Simulation summary

formula & symmetry & case & method & result & expt. \\
\hline
Te2V & - & isolated sheet & DFT (PBE) & largest atomic spin magnetic moment 0.980 μB & - \\
Ni3Sn & Pmmn & - & DFT-LDA & heat of formation -0.18 eV atom⁻¹ & Ni3Sn (P63/mmc): formation enthalpy -97.3 kJ/mol (298 K) \\